Crystal, Case, Theory, Remark, Equilibrium charge state for E_F = E_VBM of 4H-SiC [e], Equilibrium charge state at E_F = E_C in 4H-SiC [e]
C vacancy near the interface of SiO2 on 4H-SiC(11-20), "in 4H-SiC, 5.3 Å from interface 2, site coordinated by 4 Si", HISS, one site in one model; shallow levels aren't counted, 2, -2